| Crystal | System | Theory | Remark | Result |
|---|---|---|---|---|
| amorphous MoO3 surface bearing 4.1 OH groups per square nanometer, a model of the native oxide on Mo metal | reaction Ru(EtCp)2 → C14H17Ru* + H* (by C-H scission; Ru(EtCp)2 = bis(ethylcyclopentadienyl)ruthenium) at a full inhibitor layer of bis(dimethylamino)dimethylsilane (bound by SiMe2(NMe2)2 + H* → SiC4H12N* + C2H7N; 2.0 per nm²), less one molecule per cell,, cell footprint 1.46 nm² | HSE06-D3(BJ)//r2SCAN+rVV10 | not checked against measurements; one patch of a glass that a learned potential made | ΔE_rxn (separated reactants → adsorbed products) -0.87 eV |
| clean Ru(0001) vs. amorphous HfO2 with 6.7 OH/nm² | initial uptake of tetraisopropoxohafnium with no inhibitor, partial pressure of the precursor: 10 Pa | transition-state theory on r2SCAN+rVV10 (no better than guessing on published processes) | this method missed its lab check on sticking probabilities; first steps on ideal surfaces, not a film's selectivity; one patch of a glass that a learned potential made; this approach missed its lab check on selectivity; uptake on HfO2 may be too high; uptake on Ru(0001) may be too high | log10[uptake rate on Ru(0001) / uptake rate on HfO2] at 150 °C 0.0; log10[uptake rate on Ru(0001) / uptake rate on HfO2] at 250 °C 0.0; log10[uptake rate on Ru(0001) / uptake rate on HfO2] at 350 °C 0.0 |
| bare Cu(111) surface | reaction C8H18O3P* + H2O → OctPO3H2 + OH* at a full inhibitor layer of octylphosphonic acid (bound by OctPO3H2 → PC8H18O3* + ½ H2; 5.4 per nm²), cell footprint 1.48 nm² | r2SCAN+rVV10 | this method missed its lab check on layers' densities and losses; other bonds change too | ΔE_rxn (separated reactants → adsorbed products) 0.40 eV; reaction energy from the separated reactants to the separated products 1.74 eV; byproduct desorption energy, E_des 1.34 eV |
| TiN(100) (clean surface) | reaction Ru(EtCp)2 → C14H17Ru* + H* (by C-H scission, on the surface's metal atoms; Ru(EtCp)2 = bis(ethylcyclopentadienyl)ruthenium) at a full inhibitor layer of octylphosphonic acid (bound by OctPO3H2 → PC8H18O3* + ½ H2; 5.0 per nm²), less one molecule per cell,, surface cell area 1.78 nm², p = 10 Pa | transition-state theory on r2SCAN+rVV10 | not checked against measurements; a lower path may exist; from a constrained structure, not a true saddle; with estimated vibrations | log10 of the reaction probability per surface collision at 250 °C -33.6 |
| OH-covered Cu2O(100) (5.6 bridging OH per nm²), a model for native Cu oxide | reaction Ru(cymene)(chd) → C16H21Ru* + H* (by C-H scission, and then H2O leaves to the gas, taking the surface's OH with it; Ru(cymene)(chd) = (1,3-cyclohexadiene)(p-cymene)ruthenium), cell footprint 1.43 nm² | r2SCAN+rVV10 | this method missed its lab check on barriers; a lower path may exist | saddle-point energy relative to the isolated reactants 0.26 eV |
| bare TiC(100) | MoOCl4 adsorbed, 1.21 nm² cell | rev-vdW-DF2//r2SCAN+rVV10 | not checked against measurements | E_ads of the molecule (negative = bound) -3.53 eV |
| a-WO3 with 4.1 OH/nm² (W native oxide model) | H2 adsorbed on a full inhibitor layer of ethanol (bound by EtOH + OH* → C2H5O* + H2O; 3.4 per nm²), cell footprint 1.46 nm² | transition-state theory on optB88-vdW//r2SCAN+rVV10 | r2SCAN+rVV10 missed its lab check on layers' densities and losses; one patch of a glass that a learned potential made | activation energy of non-dissociative desorption at 250 °C (Arrhenius) 0.05 eV; log10 of the rate coefficient for molecular desorption in s⁻¹ at 150 °C 12.1; log10 of the rate coefficient for molecular desorption in s⁻¹ at 250 °C 12.2; log10 of the rate coefficient for molecular desorption in s⁻¹ at 350 °C 12.3; log10 of the rate coefficient for molecular desorption in s⁻¹ at 450 °C 12.3 |
| a-HfO2 slab with 6.7 surface OH per nm² | reaction O-H* + HfCl4 → O-HfCl3* + HCl at a full inhibitor layer of benzoic acid (bound by PhCOOH + OH* → C7H5O2* + H2O; 5.0 per nm²), less one molecule per cell,, cell footprint 1.19 nm² | optB88-vdW//r2SCAN+rVV10 | not checked against measurements; a higher saddle may lie on the way; a surface atom is drawn up, over an unknown barrier; an unconfirmed saddle; one patch of a glass that a learned potential made; the inhibitors move aside, over an unknown barrier | saddle-point energy relative to the isolated reactants 0.14 eV; activation energy from the adsorbed state 0.81 eV; TS energy on the inhibited surface relative to that on the uninhibited surface, each at its best site 1.63 eV |